Formula, Space group, Case, Theory, "Product of bulk resistivity and electron mean free path for current along a, with constant mean free path [×10⁻¹⁶ Ω m²]", ρλ along the c axis at constant λ [×10⁻¹⁶ Ω m²], "Resistivity scaling figure of merit ρλ (constant-λ approximation, from orientation-averaged σ) [×10⁻¹⁶ Ω m²]"
KAu5, "P6/mmm, no. 191", geometry optimized at the r²SCAN level, PBEsol, 21.5, 12.9, 17.6